| Compound | Space group | Case | Theory | Remark | Result |
|---|---|---|---|---|---|
| Zr5Tl | Cmmm, no. 65 | - | DFT (PBEsol) | - | average DOS within approximately ±0.2 eV of the Fermi level 1.147 states/eV per atom |
| Au4Cu3Li | I4/mmm, no. 139 | - | DFT (PBEsol) | - | average DOS within approximately ±0.2 eV of the Fermi level 0.272 states/eV per atom |
| CoPd5 | Amm2, no. 38 | - | DFT (PBEsol) | - | average DOS within approximately ±0.2 eV of the Fermi level 1.400 states/eV per atom; spin polarization ratio near the Fermi energy -63.84 %; highest spin moment of any atom 2.185 Bohr magnetons |
| NaTiS2 | P-3m1, no. 164 | under an applied pressure of 10 GPa | AM05 | - | average DOS within approximately ±0.2 eV of the Fermi level 0.458 states/eV per atom; average band velocity magnitude at E_F 4.044 10⁵ m/s |
| In2SbSe | R-3m, no. 166 | - | HSE06 hybrid DFT | - | average DOS within approximately ±0.2 eV of the Fermi level 0.298 states/eV per atom; average band velocity magnitude at E_F 9.777 10⁵ m/s |
| V2MoSi2 | P4/mbm, no. 127 | - | r2SCAN meta-GGA | - | average DOS within approximately ±0.2 eV of the Fermi level 0.737 states/eV per atom |
| CaNi2As2 | P4/nmm, no. 129 | -4.5% equibiaxial strain in (001) | TM | doubtful: the k-mesh, or the interpolation on it, may be too coarse | average DOS within approximately ±0.2 eV of the Fermi level 0.570 states/eV per atom |
| Zr6GaN | R-3, no. 148 | keeping the Ti6GaN lattice | HSE06 hybrid DFT | - | average DOS within approximately ±0.2 eV of the Fermi level 0.567 states/eV per atom |
| HfZrAg4 | Immm | on the lattice of HfZrZn4 | DFT-LDA | - | average DOS within approximately ±0.2 eV of the Fermi level 0.598 states/eV per atom |
| Y3Ir2AgIn3 | P-62m, no. 189 | under an applied pressure of 8 GPa | r2SCAN meta-GGA | - | average DOS within approximately ±0.2 eV of the Fermi level 0.583 states/eV per atom |
| NaGaHfTe4 | Cm | - | AM05 | - | average DOS within approximately ±0.2 eV of the Fermi level 0.152 states/eV per atom |
| MnPt4Cu3 | Pmmm, no. 47 | - | DFT (PBEsol) | - | average DOS within approximately ±0.2 eV of the Fermi level 0.686 states/eV per atom; spin polarization ratio near the Fermi energy 33.92 %; Hill shear modulus 79.70 GPa; Young's modulus (Voigt–Reuss–Hill average) 213.4 GPa; highest spin moment of any atom 3.557 Bohr magnetons; Poisson's ratio (Hill) 0.339 |
| La3Ru2Ge3 | C2/m, no. 12 | - | r²SCAN+SOC | - | average DOS within approximately ±0.2 eV of the Fermi level 0.479 states/eV per atom |
| CoWS2Se2 | P-3m1, no. 164 | - | TM | - | average DOS within approximately ±0.2 eV of the Fermi level 0.707 states/eV per atom |
| Ti3MoAl2 | P4/mmm, no. 123 | - | HSE06 hybrid DFT | - | average DOS within approximately ±0.2 eV of the Fermi level 0.327 states/eV per atom |
| NbNi | Pmma | -1.2% uniaxial strain along [001] | r2SCAN meta-GGA | - | average DOS within approximately ±0.2 eV of the Fermi level 1.091 states/eV per atom; average band velocity magnitude at E_F 3.036 10⁵ m/s; E_strained − E_unstrained 1.308 meV/atom; uniaxial stress σ (positive in tension) -2.238 GPa |
| W2CoAg4Cu | P4/mmm, no. 123 | - | r2SCAN meta-GGA | - | average DOS within approximately ±0.2 eV of the Fermi level 0.981 states/eV per atom |
| Cu2FeAlO4 | P-3m1, no. 164 | - | WC | - | average DOS within approximately ±0.2 eV of the Fermi level 0.436 states/eV per atom; spin polarization ratio near the Fermi energy -99.59 %; highest spin moment of any atom 1.008 Bohr magnetons |
| CrPt4Au3 | I4/mmm, no. 139 | - | DFT (PBEsol) | - | average DOS within approximately ±0.2 eV of the Fermi level 0.771 states/eV per atom; spin polarization ratio near the Fermi energy 25.31 %; highest spin moment of any atom 2.721 Bohr magnetons; MAE (positive for easy axis) -0.405 meV/atom; K_u -4.202 MJ/m³; orbital moment m_orb of the most strongly magnetic element 0.034 Bohr magnetons |
| A15 Nb3Si | Pm-3n, no. 223 | uniaxial strain ∥ [001]: +2.4%, transverse dimensions constant | r2SCAN meta-GGA | - | average DOS within approximately ±0.2 eV of the Fermi level 1.182 states/eV per atom; uniaxial stress σ (positive in tension) 5.849 GPa |
| ScNb4Fe5 | P4/mmm, no. 123 | -1.2% [100] uniaxial strain | r2SCAN meta-GGA | - | average DOS within approximately ±0.2 eV of the Fermi level 0.684 states/eV per atom; spin polarization ratio near the Fermi energy 55.16 %; highest spin moment of any atom 1.644 Bohr magnetons |
| Ag2Sn5 | C2/m | on the lattice of Ag2In5 | DFT-LDA | doubtful | average DOS within approximately ±0.2 eV of the Fermi level 0.418 states/eV per atom |
| Sn3Zn2Te5 | R-3m, no. 166 | - | optPBE-vdW | - | average DOS within approximately ±0.2 eV of the Fermi level 0.170 states/eV per atom |
| WAs | Pnma, no. 62 | - | OFR2 | - | average DOS within approximately ±0.2 eV of the Fermi level 0.453 states/eV per atom |
| CoPtNi2Si4 | Pm, no. 6 | - | DFT (PBEsol) | - | average DOS within approximately ±0.2 eV of the Fermi level 0.277 states/eV per atom |
| Ta5W2 | C2/m | -1.5% biaxial strain in the (001) plane, other dimensions held | DFT (PBEsol) | - | average DOS within approximately ±0.2 eV of the Fermi level 0.881 states/eV per atom; E_strained − E_unstrained 13.00 meV/atom; avg. in-plane stress (+ = tension) -8.512 GPa |
| Pt5GaAs | P4/mmm, no. 123 | shear strain of +4.5% between the [100] and [001] directions | r²SCAN+rVV10 | - | average DOS within approximately ±0.2 eV of the Fermi level 0.171 states/eV per atom |
| LaAu2CuGa2 | P-3m1, no. 164 | keeping the LaAu2AgGa2 lattice | DFT (PBEsol) | - | average DOS within approximately ±0.2 eV of the Fermi level 0.589 states/eV per atom |
| δ-WN | P-6m2 | +4.5% uniaxial strain along [0001], other dimensions held | r²SCAN-L | - | average DOS within approximately ±0.2 eV of the Fermi level 0.588 states/eV per atom; average band velocity magnitude at E_F 6.468 10⁵ m/s; E_strained − E_unstrained 38.99 meV/atom; uniaxial stress σ (positive in tension) 27.09 GPa |
| RhAg2Cu2Al5 | Cm, no. 8 | - | r2SCAN meta-GGA | - | average DOS within approximately ±0.2 eV of the Fermi level 0.262 states/eV per atom |
| Ta3TiW2C3 | P3m1, no. 156 | - | WC | - | average DOS within approximately ±0.2 eV of the Fermi level 0.480 states/eV per atom |
| Mn5Cr | Cmmm | - | EV93 | - | average DOS within approximately ±0.2 eV of the Fermi level 1.482 states/eV per atom |